compound & case & theory & remark & result \\
\hline
Cl-terminated monoclinic HfO2(-111) (2.3 terminal and 6.9 bridging Cl nm⁻²) & reaction Cl* + Hf(MeCp)2Me(OMe) → OMe* + Hf(MeCp)2MeCl (Hf(MeCp)2Me(OMe) = methoxo(methyl)bis(methylcyclopentadienyl)hafnium), 1.31 nm² of surface per supercell & rev-vdW-DF2//r²SCAN+rVV10 & not checked against measurements; includes the strain of a crowded layer & ΔE_rxn (separated reactants → adsorbed products) -0.90 eV; reaction energy including product desorption, relative to the separated reactants -0.36 eV; E_des of the gaseous product 0.54 eV \\
clean TiN(100) & reaction Ru(EtCp)(NC4H4) → C11H12NRu* + H* (by C-H scission, with the H going to the surface's N; Ru(EtCp)(NC4H4) = (ethylcyclopentadienyl)(pyrrolyl)ruthenium), 1.16 nm² of surface per supercell & optB88-vdW//r²SCAN+rVV10 & not checked against measurements & ΔE_rxn (separated reactants → adsorbed products) -0.79 eV \\
SiO2 (amorphous, dried, strained exposed Si, 1.4 free OH/nm²) & reaction O-H* + Hf(MeCp)2Me(OMe) → O-Hf(MeCp)2Me* + MeOH (Hf(MeCp)2Me(OMe) = methoxo(methyl)bis(methylcyclopentadienyl)hafnium), 1.45 nm² of surface per supercell & optB88-vdW//r²SCAN+rVV10 & not checked against measurements; one patch of a glass that a learned potential made; the slab has a lower form & reaction energy including product desorption, relative to the separated reactants -1.10 eV \\
bare (111) face of copper & reaction Ru(PhEt)(Et-chd) → Ru(PhEt)* + Et-chd* (Ru(PhEt)(Et-chd) = (1-ethyl-1,4-cyclohexadiene)(ethylbenzene)ruthenium), 1.48 nm² of surface per supercell & optB88-vdW//r²SCAN+rVV10 & not checked against measurements & ΔE_rxn (separated reactants → adsorbed products) -1.74 eV \\
bare (110) face of tungsten & reaction Si2Cl6 → Si2Cl5* + Cl* at a full inhibitor layer of butanethiol (bound by BuSH → C4H9S* + ½ H2; 6.1 per nm²), less one molecule per cell,, 1.48 nm² of surface per supercell & r²SCAN+rVV10 & not checked against measurements; other bonds change too; the inhibitors move aside, over an unknown barrier; the reference layer relaxed to a lower form & ΔE_rxn (separated reactants → adsorbed products) -0.55 eV \\